DFT results

formula, system, method, remark, "log10(r_net / s⁻¹) per site at 150 °C, competing reactions neglected", "log10(r_net / s⁻¹) per site at 250 °C, competing reactions neglected", "log10(r_net / s⁻¹) per site at 350 °C, competing reactions neglected", "log10(r_net / s⁻¹) per site at 450 °C, competing reactions neglected"
OH-terminated amorphous SiO2 (4.1 OH nm⁻²), "reaction O-H* + Mo(NtBu)2(NMe2)2 → O-Mo(NtBu)2(NMe2)* + HNMe2 (Mo(NtBu)2(NMe2)2 = bis(tert-butylimido)bis(dimethylamido)molybdenum), 1.45 nm² cell, gas at 10 Pa", transition-state theory on optB88-vdW//r2SCAN+rVV10, r2SCAN+rVV10 missed its lab check on sticking probabilities; an upper limit; no saddle was found; one patch of a glass that a learned potential made; the slab has a lower form, 4.2, 4.1, 4.1, 4.0